DFT results

DFT (r2SCAN) run on Ta8Cr in I4/mmm finished: net spin moment = 0.00 μ_B/atom
DFT (r2SCAN) run on MoPt6Au in P4/mmm finished: net spin moment = 0.00 μ_B/atom
DFT (r2SCAN) run on GdCuOSe in P4/nmm finished: net spin moment = 0.00 μ_B/atom
r²SCAN+U run on Cu2MnZr8(PO4)12 in P-1 finished: net spin moment = 0.07 μ_B/atom
DFT (r2SCAN) run on BaCaLa in P4/nmm finished: net spin moment = 0.00 μ_B/atom
DFT (r2SCAN) run on Ti5NbNi4 in P4/mmm finished: net spin moment = 0.00 μ_B/atom
DFT (r2SCAN) run on Ni8Pd in I4/mmm finished: net spin moment = 0.71 μ_B/atom
DFT (r2SCAN) run on Y2Co2SiC in Immm finished: net spin moment = 0.00 μ_B/atom
r²SCAN+rVV10 run on HgNpSnCl6 in P312 finished: net spin moment = 0.33 μ_B/atom
r²SCAN+U+rVV10 run on Pu2VCl8 in C2/m finished: net spin moment = 1.18 μ_B/atom
DFT (r2SCAN) run on Co12Ni17 in I-43m finished: net spin moment = 1.18 μ_B/atom
DFT (r2SCAN) run on Ag5MnSe5 in C2/m finished: net spin moment = 0.00 μ_B/atom
r²SCAN+U run on Fr3MnF6 in I4/mmm finished: net spin moment = 0.40 μ_B/atom
DFT (r2SCAN) run on VNi6Zn in P4/mmm finished: net spin moment = 0.07 μ_B/atom
DFT (r2SCAN) run on Y5Bi in Cmmm finished: net spin moment = 0.12 μ_B/atom
DFT (r2SCAN) run on PdTa3S6 in P63/mcm finished: net spin moment = 0.08 μ_B/atom
DFT (r2SCAN) run on Ac3Ga6O14 in P321 finished: net spin moment = 0.04 μ_B/atom
r²SCAN+rVV10 run on NpTe2I2 in C2/m finished: net spin moment = 0.00 μ_B/atom
DFT (r2SCAN) run on SrEuN4 in C2 finished: net spin moment = 0.00 μ_B/atom
DFT (r2SCAN) run on UPtSn in P-62m finished: net spin moment = 0.00 μ_B/atom
DFT (r2SCAN) run on LuPuSe2 in R-3m finished: net spin moment = 1.47 μ_B/atom
DFT (r2SCAN) run on Sc4CuGa3 in Pmm2 finished: net spin moment = 0.13 μ_B/atom
DFT (r2SCAN) run on Y4Fe2In5 in P2/m finished: net spin moment = 0.00 μ_B/atom
r²SCAN+rVV10 run on CsAgRuCl6 in C2 finished: net spin moment = 0.00 μ_B/atom